Formula & Space group & System & Theory & Remark & Result \\
\hline
O dangling bond with one Si back-bond near the SiO$_2$/Si$_{0.75}$Ge$_{0.25}$(110) interface, with the Si$_{0.75}$Ge$_{0.25}$ strained to Si & - & 5.7 Å into the amorphous SiO2 from interface 1, total charge 0, reaction: O-H + H′2 → O-H′ + HH′ & r2SCAN + harmonic transition-state theory & one path at one site in one model; only H's modes are counted; no tunnelling; the same calculation in HSE06 missed its lab check & ratio of forward rate constants for H and D, k$_f$(H)/k$_f$(D), at 125 °C 2.9; ratio of forward rate constants for H and D, k$_f$(H)/k$_f$(D), at 400 °C 2.5; k$_H$/k$_D$ for the reverse reaction at 125 °C 2.9; k$_H$/k$_D$ for the reverse reaction at 400 °C 2.5 \\
a free-standing (011) film of 5 cation layers cut from polar orthorhombic (Pmn21) HfO2 & - & indexed on a 3.4 × 5.1 × 3.8 Å cell, with 1 HF taken up on each face per 43 Å² cell, faces named by its polarization as cut & LDA on r2SCAN+rVV10 geometries & not checked against measurements & energy of the parent bulk crystal relative to the bulk monoclinic (P21/c) phase 101.0 meV per cation \\
interstitial H in amorphous In-Si-Zn-O with an In:Si:Zn atomic ratio of 3:1:2 & - & mean over O sites bonded to 1 In + 2 Zn & r2SCAN & a learned potential made the glass; not checked against measurements & ΔE vs the average O site for the +1 charge state -0.60 eV \\
α-cristobalite SiO2(101) with 4.9 single silanols per nm² & - & band of the O-H stretch of hydrogen-bonded OH bonded to Si (the lower in wavenumber of 2 such; one mode per cell) at the reacting site after the step Ru(chd)(CO)3 → Ru(chd)(CO)2* + CO (chd = 1,3-cyclohexadiene), 1.6 nm² cell & r2SCAN+rVV10 & such values missed their lab check in r2SCAN+rVV10; the product may have lower forms & vibrational frequency in the harmonic approximation 3682 cm^-1; harmonic wavenumber ν̃ of the deuterated analogue (D instead of H) 2682 cm^-1 \\
Al(C$_2$H$_5$)$_2$_ads + CuCl_ads → Al(C$_2$H$_5$)$_2$Cl_ads + Cu_ads on mixed Al/Cu-terminated θ-CuAl$_2$(101) & - & - & RPBE//rev-vdW-DF2 & the saddle is only one stage's, and another may be higher; DFT didn't follow the whole path & activation barrier with respect to the separately adsorbed reactants 0.08 eV \\
clean InN(11$\bar{2}$0) surface & - & reaction GeH4(g) → GeH3* + H* (dissociative adsorption; GeH3 goes to the N atom and H to the In atom) at two bonded surface atoms (bare In and bare N), 1.40 nm² cell & transition-state theory on RPBE//r2SCAN+rVV10 & r2SCAN+rVV10 missed its lab check on barriers & log10 of the gas-surface reaction rate in s⁻¹ per free site at a reactant gas pressure of 1 Torr and 400 °C -4.0; log10 of the gas-surface reaction rate in s⁻¹ per free site at a reactant gas pressure of 1 Torr and 550 °C -2.8; log10 of the gas-surface reaction rate in s⁻¹ per free site at a reactant gas pressure of 1 Torr and 700 °C -1.9 \\
InGaZnO$_4$ & P2/m & tungsten–lithium complex (W$_\text{In}$–Li$_\text{Zn}$), Ga and Zn ordered in rows, charge 0, spin 1, on the In site with 6 O at a mean 2.19 Å, about C1 symmetry & r2SCAN on HSE06 geometries & sensitive to the k-mesh & spin population summed over all Ga atoms 0.01 electrons; spin population summed over all In atoms 0.09 electrons; spin population summed over all Li atoms 0.00 electrons; spin population summed over all O atoms 0.41 electrons; spin population summed over all W atoms 1.49 electrons; spin population summed over all Zn atoms 0.01 electrons \\
the product complex of the gas-phase abstraction Ru(EtCp)2 + F → Ru(cyclo[C(CH2CH2)CHCHCHCH])(EtCp) + HF & - & doublet & ωB97X-D3(BJ) & - & entropy with respect to the infinitely separated reactants (298 K, 1 bar) -100.1 J/(mol K); sum of Hirshfeld charges on the atoms of the first reactant 0.24 e; sum of atomic spin populations over the first reactant 1.00 \\
amorphous gallium zinc oxide with an atomic Ga:Zn ratio of 1:2 & - & Ga atom (bonded to 4 O; 3.60 Å from the defect) (the lower in coupling of 2 such) at an O vacancy holding one H (charge +1; as H on metal; the missing O was bonded to 1 Ga and 3 Zn; nearest metals Ga at 1.8 Å, Zn at 2.3 Å, Zn at 2.4 Å, Zn at 2.5 Å and Zn at 3.6 Å) & LAK on r2SCAN geometries & such values missed their lab check; a learned potential made the glass; the sign means little, as η is near 1 & ⁷¹Ga QCC (C_Q) -9.6 MHz \\
Al(CH$_3$)$_3$* → Al(CH$_3$)$_2$* + CH$_3$* on PF$_3$-precovered (2.9 nm⁻²) Al/Ir-terminated IrAl(110) & - & 1.02 nm² cell & harmonic transition-state theory on r2SCAN+rVV10//rev-vdW-DF2 & the same calculation in rev-vdW-DF2 missed its lab check on clean surfaces' barriers; a bond is so stretched that an adsorbate may be little more than its pieces; an adsorbed state may be short-lived; no saddle, as the path falls straight to the products & log10 of the forward rate constant in s⁻¹ at 200 °C 13.0; log10 of the forward rate constant in s⁻¹ at 300 °C 13.1; log10 of the forward rate constant in s⁻¹ at 400 °C 13.1 \\
initially bare GaAs(110), after adsorbing 1.5 Br per nm² & - & reaction 1/2 Br2(g) → Br(surface), 1.35 nm² cell & HSE06//r2SCAN+rVV10 & r2SCAN+rVV10 missed its lab check on metals & average ΔE of reaction over the coverage range from zero to the present coverage -1.23 eV \\
4-atom Pt cluster on the β-Si$_3$N$_4$(10$\bar{1}$0) surface with NH$_2$ and NH groups at 4.5 and 4.5 per nm², respectively & - & lowest form found, unreacted with the surface & PBEsol & the same calculation in r2SCAN+rVV10 missed its lab check; rests on an intact structure that is metastable against reacting with the surface & formation energy per metal atom (reference: bulk metal) 1.96 eV; energy required to break up into separate 2- and 2-atom clusters on the surface 3.49 eV \\
Pb-doped InGaZnO$_4$ (R3m, 11.1% of Ga sites substituted, 1.4×10²¹ cm⁻³) & - & crystal with Ga and Zn in separate layers, periodic array of neutral dopants, at the undoped r2SCAN lattice, no spin-orbit coupling & TASK on r2SCAN geometries & not checked against measurements & calculated mean energy of the minority-spin Pb s level in the gap (above the valence band edge) 2.26 eV; calculated bottom of the minority-spin Pb s level in the gap (above the valence band edge) 2.15 eV; calculated top of the minority-spin Pb s level in the gap (above the valence band edge) 2.35 eV; filling of the minority-spin Pb s level in the gap 0.0 %; share on Pb of the minority-spin Pb s level in the gap 35 % \\
wurtzite BeO & P6$_3$mc & substitutional fluorine on the oxygen site, net spin 1 μB at charge -2 and 0 μB at charge -3, in a metastable form at charge -3 & DD-r2SCAN & one charge is never the lowest (negative U) & total mass-weighted distortion ΔQ (-2/-3) 2.89 amu^½ Å; largest atomic displacement between the -2 and -3 charge states 0.47 Å \\
Au & Fm-3m & W on Au's site & optB86b-vdW on r2SCAN geometries & - & local magnetic moment on W 0 μ_B \\
cubic Y$_2$O$_3$ & Ia$\bar{3}$ & zirconium–fluorine complex (Zr$_\text{Y}$–F$_\text{O}$), in its lowest form at each charge & DD-r2SCAN & not checked against measurements & relaxation volume ΔV$_{rel}$ of the 0 charge state 0.5 Å³; min. slope of formation energy vs. (001) biaxial tensile strain across orientational variants of the defect, charge 0 -29 meV/%; (dE_f/dε_∥)_max over orientations, (001) biaxial strain, tension positive, q = 0 14 meV/%; rate of change of the formation energy with uniaxial-stress tensile strain along [110], q = 0, lowest value over orientations -29 meV/%; strain sensitivity of the defect formation energy under [110] uniaxial tensile stress, signed maximum over orientations (q = 0) 41 meV/% \\
O vacancy near the interface of SiO$_2$ on polar GaN surfaces & - & 3.0 Å into the amorphous SiO2 from interface 1, the Ga face, (0001), of GaN against SiO2, total charge 0, reaction: among the atoms of Si-Si + a free H atom, a step that breaks Ga-O and forms Si-H & r2SCAN+rVV10 & one path at one site in one model; a more direct path may be much lower; the start was held apart, and is no minimum; a doubtful saddle; no saddle lies above both ends; not checked against measurements & activation energy of the forward reaction 0.00 eV \\
the gas-phase ligand exchange Ti(CH3)Cl3 + SiH2I2 → TiCl3I + SiH2ICH3 & - & - & transition-state theory with Eckart tunneling on ωB97M-V//ωB97X-D3(BJ) & not checked against measurements & log₁₀[k$_∞$(100 °C)/(cm³ molec⁻¹ s⁻¹)] -33.7; log₁₀[k$_∞$(200 °C)/(cm³ molec⁻¹ s⁻¹)] -30.1; log₁₀[k$_∞$(300 °C)/(cm³ molec⁻¹ s⁻¹)] -27.7; log₁₀[k$_∞$(400 °C)/(cm³ molec⁻¹ s⁻¹)] -26.0 \\
monoclinic ZrO$_2$ & - & substitutional gold on the zirconium site, net spin 1 μB at charge -2 and 0 μB at charge -3, in a metastable form at charge -2 & r2SCAN & it has rearranged away from the named sites; such energies were too low in their lab check & vertical optical emission energy, conduction band to defect, charge -2 before capture 0.36 eV; vertical photoionisation energy for electron release from charge state -3 3.38 eV \\
Si2N2O & Cmc21 & Sb on Si's site, net spin 0 μB at charge +1 and 1 μB at charge 0 & HSE06 & - & charge-state transition level (+/0) referenced to the VBM 3.16 eV; donor ionization energy (+/0) 3.43 eV \\
amorphous indium gallium oxide with an atomic In:Ga ratio of 1:2 & - & O atom (bonded to 1 In and 3 Ga; to 3 Ga without the defect; 3.61 Å from the defect) at an O vacancy holding two H (charge +2; as one H on metal and a hydroxyl; the missing O was bonded to 2 In and 1 Ga; nearest metals Ga at 1.9 Å, In at 2.3 Å, In at 2.4 Å, In at 3.4 Å and Ga at 3.5 Å) & r2SCAN & such values missed their lab check; a learned potential made the glass; includes a lasting rearrangement of the glass & ¹⁷O QCC (C_Q) -5.42 MHz; asymmetry parameter of the nuclear quadrupole interaction 0.70 \\
bare β-Ga2O3(010) & - & F atom (bonded to Mo, and to Ga of the surface; one of 3 alike) of intact adsorbed MoF6, coverage 0.73 per nm² & r2SCAN ΔSCF on r2SCAN+rVV10 geometries & its lab check passed, but had no case like this; the surface is metastable, as it has a lower form; partly dissociated, with a bond stretched by over 18%; at best metastable, as a reacted form is lower; a bond of the surface opens & BE(F 1s) relative to E$_{vac}$ of the surface prior to adsorption (single-line experimental calibration) 691.03 eV \\
the reaction HCOOH* → HCOO* + H* on Ru(10-15) precovered with 2.4 Me-amd per nm² & - & 1.69 nm² cell, Me-amd: N,N'-dimethylacetamidinate & harmonic transition-state theory on rev-vdW-DF2 & this method missed its lab check on clean surfaces' barriers & log10 of the forward rate constant in s⁻¹ at 200 °C 12.2; log10 of the forward rate constant in s⁻¹ at 300 °C 12.4; log10 of the forward rate constant in s⁻¹ at 400 °C 12.5; log10 of the reverse reaction rate per site in s⁻¹ at unit coverages and 300 °C 2.0 \\
gas-phase dissociative ionization e⁻ + MoO2H(iPr-amd) → Mo(O)H(iPr-amd)⁺ + O + 2 e⁻ & - & iPr-amd: N,N'-diisopropylacetamidinato & PBE0-D3(BJ)//ωB97X-D3(BJ) & not checked against measurements & thermochemical threshold at 0 K 12.57 eV \\
shorted capacitor of polar (Pca21) ZrO2 (001) on Ti-ended TiN(111) and under Mo(110) & - & 8 cation planes thick, rock-salt TiN and bcc Mo strained to fit the film, abrupt single-domain model, polarization counted from cubic fluorite, polarized toward the top interface & TASK on r2SCAN+rVV10 geometries & the same calculation in HSE06 missed its lab check & n-type SBH (polarization away from the interface) 1.07 eV; conduction-band offset from the electrode Fermi level (P toward the interface) 1.79 eV; E$_F$ − E$_V$ at the interface that the polarisation points away from 4.06 eV; hole Schottky barrier height with polarization pointing toward the interface 3.33 eV \\
one Cl atom replacing one O atom in amorphous In-Zn oxide (In:Zn atomic ratio 1:5) & - & at an O site originally bonded to In at 2.04 Å, In at 2.08 Å, In at 2.13 Å & r2SCAN & a learned potential made the glass; not checked against measurements; one site in one model; the ion has left its site, so it's more like an interstitial near a neutral vacancy; in a larger cell the conduction band may take its electrons & charge-state transition level (+/-) under the CBM -0.70 eV \\
Ge & Fd$\bar{3}$m & (111) cleavage through a layer of substitutional P on Ge sites, 1.79 P per nm² or 1 per 4 primitive cells of the plane, neutral cell, cut between atomic planes 2.46 Å apart & HSE06 on r2SCAN geometries & not checked against measurements; less certain, as the guest may lift the face's reconstruction & segregation energy per P atom from the bulk to the relaxed fracture surface (negative for an embrittler) -1.58 eV; change in relaxed work of separation ΔW$_{sep}$/W$_{sep}$,0 relative to the pure crystal -19.1 %; relaxed cleavage energy (sum over both faces) 1.923 J/m^2 \\
the gas-phase protolysis Ni(acac)2 + (CH3)3CNH2 → Ni((CH3)3CNH)(acac) + Hacac & - & Hacac: acetylacetone (enol), acac: acetylacetonate & collision-limit rate theory on ωB97M-V//ωB97X-D3(BJ) & this method missed its lab check on rates; no saddle was found, and the real rate may be far lower; a ground state's spin is unsure & decadic logarithm of an upper limit on the reaction rate constant in cm³ per molecule per second at 100 °C in the high-pressure limit -25.8; decadic logarithm of an upper limit on the reaction rate constant in cm³ per molecule per second at 200 °C in the high-pressure limit -22.2; decadic logarithm of an upper limit on the reaction rate constant in cm³ per molecule per second at 300 °C in the high-pressure limit -19.9; decadic logarithm of an upper limit on the reaction rate constant in cm³ per molecule per second at 400 °C in the high-pressure limit -18.3 \\
heavily doped ZnSe (F-43m) with 1.56% substitution of Se by P ([P] = 3.4×10²⁰ cm⁻³) & - & periodic array of neutral dopants, at the undoped r2SCAN lattice, no spin-orbit coupling & r2SCAN & the same calculation in HSE06 missed its lab check & calculated band gap change of the undoped host at the same hole concentration in a jellium background 0.009 eV; blue shift of the absorption edge of the undoped host at the same hole concentration in jellium 0.195 eV; optical effective mass m*$_{opt}$ of the dopant-free host with as many holes and a uniform neutralizing background 0.682 m0; unscreened Drude plasma frequency of the pure host with equivalent jellium-compensated hole doping 0.833 eV \\
amorphous In-Zn oxide (In:Zn = 1:2) & - & Zn atom (bonded to 3 O; to 4 O without the defect; 2.09 Å from the defect) at an O vacancy (charge +2; the missing O was bonded to 4 Zn; nearest metals Zn at 2.0 Å, Zn at 2.1 Å, Zn at 2.3 Å, Zn at 2.5 Å and Zn at 3.5 Å) & r2SCAN & not checked against measurements; a learned potential made the glass; includes a lasting rearrangement of the glass; without the cell's charged background, about 0.2 eV higher per unit of positive charge; with the core hole its sign may differ & initial-state Zn 1s core-level binding energy shift relative to the Zn average in the defect-free film 1.18 eV; initial-state chemical shift of the Zn 1s XPS binding energy from the same atom's defect-free value 1.06 eV \\
interstitial H in amorphous In-Ga-Mg oxide (In:Ga:Mg = 1:1:1) & - & 154-atom sample no. 4, Fermi level at the conduction band minimum, against ½H2 & HISS & a learned potential made the glass; not checked against measurements & min. E$_f$ over sites (charge state +1) -0.50 eV; formation energy at the most stable site in charge state -1 (hydride only at charge -1) -0.03 eV; E$_{form}$ at the most stable site (OH beside 2 trapped e⁻, q = -1) -0.49 eV \\
hexagonal La2O3 & P-3m1 & Y on La's site, charge -1, spin 1/2, about Cs symmetry, nucleus: La with 7 O at 2.31 to 2.76 Å, 3.95 Å from the atom with the most spin, mean of 2 alike & PBEsol on HSE06 geometries & hardly checked against measurements for such a metal; the defect's images may have set the spin's place; the orbital term is left out, and may be large; the isotropic part lacks core polarization & A$_{iso}$(¹³⁹La) 14.8 MHz; b(¹³⁹La) (A∥ = a$_{iso}$ + 2b) 0.35 MHz \\